DFT results

compound; symmetry; method; main component Vzz of the EFG tensor at Nb [×10²¹ V/m²]; EFG asymmetry (Nb); magnitude of e²qQ/h at the Nb site [MHz]; highest-frequency Nb NQR line [MHz]; main component Vzz of the EFG tensor at S [×10²¹ V/m²]; EFG asymmetry (S)
NbAgCs₂S₄; Fddd; r²SCAN+rVV10; -1.21; 0.21; 9.37; 1.56; 4.45; 0.39